Simulation summary

crystal	case	theory	remark	C_Q (e²qQ/h) of ¹⁷O [MHz]
InGaZnO4 (amorphous)	O atom (bonded to 3 In and 1 Ga; 2.95 Å from the defect) at an O vacancy (charge 0; the missing O was bonded to 1 In and 3 Ga; nearest metals Ga at 1.8 Å, Ga at 2.3 Å, Ga at 2.3 Å, In at 2.4 Å and Ga at 3.6 Å)	HSE06 on r2SCAN geometries	such values missed their lab check; a learned potential made the glass; it may ionize in a larger cell; the sign means little, as η is near 1	2.81